First-principles data

Task: estimate the r²SCAN+rVV10 result for a polar tetragonal (P4mm) PbZr0.5Ti0.5O3(001) slab between the (001) faces of two short-circuited platinum electrodes (17 cation planes thick, ending in (Zr,Ti)O2, ordered alloy, fcc Pt strained to fit the film, abrupt single-domain model) (remark: not checked against measurements).
Answer: ratio of the out-of-plane polarization in the middle of the film to that of the bulk 97 %

Q: What does r²SCAN+rVV10 give for a shorted capacitor of polar (Pca21) Hf0.5Zr0.5O2 (111) between Ru(0001) electrodes (6 cation planes thick, ordered alloy, hcp Ru strained to fit the film, abrupt single-domain model, polarization counted from cubic fluorite, with 1/2 O removed and 1/2 F added for each outermost cation at its top interface, polarized toward the top interface) (remark: not checked against measurements)?
A: The ratio of the out-of-plane polarization in the middle of the film to that of the bulk is 104 %.

Task: estimate the r²SCAN+rVV10 result for a short-circuited Ti(0001)/ZrO2(001)/Ti(0001) capacitor with a polar Pca2_1 film (8 cation monolayers, misfit taken up by straining the hcp Ti, atomically abrupt interfaces, no domain walls, polarization referred to the cubic fluorite structure) (remark: not checked against measurements; the film became distorted at an interface).
Answer: ratio of the out-of-plane polarization in the middle of the film to that of the bulk 94 %

Task: estimate the r²SCAN+rVV10 result for a shorted capacitor of wurtzite Ga0.67Sc0.33N (0001) between N-ended TaN(111) electrodes (8 cation planes thick, ordered alloy with zigzag chains of the rarer cation, rock-salt TaN strained to fit the film, abrupt single-domain model) (remark: not checked against measurements; the electrode is strained by up to 6.5%; an electrode reconstructed).
Answer: ratio of the out-of-plane polarization in the middle of the film to that of the bulk 100 %